First-principles data

- CoNi$_3$Rh$_3$ (space group P6$_3$/m): r2SCAN enthalpy of formation 0.0 eV atom⁻¹
- Zr$_3$ZnO (space group Cmcm): r2SCAN enthalpy of formation -1.3 eV atom⁻¹
- Cs3Li2UBr9 (space group P-3m1): r2SCAN+U enthalpy of formation -1.9 eV atom⁻¹
- LaMg$_2$Sn$_2$ (space group P4/mmm): r2SCAN enthalpy of formation -0.5 eV atom⁻¹
- K$_2$CmCl$_5$ (space group Pnma): r2SCAN+rVV10 enthalpy of formation -2.5 eV atom⁻¹
- ScZrCS (space group P$\bar{3}$m1): r2SCAN enthalpy of formation -1.5 eV atom⁻¹
- Se$_2$F (space group P1): r2SCAN+rVV10 enthalpy of formation -0.6 eV atom⁻¹
- Ho$_2$OsB$_6$ (space group Pbam): r2SCAN enthalpy of formation -0.8 eV atom⁻¹
- BaScTe$_3$ (space group C2/m): r2SCAN+rVV10 enthalpy of formation -1.5 eV atom⁻¹
- La2Ir2Si2B (space group C2/m): r2SCAN enthalpy of formation -1.0 eV atom⁻¹
- F<sub>6</sub>Fr<sub>2</sub>GdTl (space group Fm-3m): r2SCAN enthalpy of formation -3.3 eV atom⁻¹
- CsNaCdSe$_2$ (space group I$\bar{4}$m2): r2SCAN+rVV10 enthalpy of formation -1.2 eV atom⁻¹
- ordered ScGa$_{1.5}$Al$_{0.5}$ (space group Fmmm): r2SCAN enthalpy of formation -0.6 eV atom⁻¹
- Y$_5$Mg$_4$Al (space group P4/mmm): r2SCAN enthalpy of formation -0.2 eV atom⁻¹
- Cs$_4$NaAg$_3$F$_{12}$ (space group I4/mmm): r2SCAN enthalpy of formation -2.2 eV atom⁻¹
- VFeRu$_2$ (space group P4/mmm): r2SCAN enthalpy of formation -0.2 eV atom⁻¹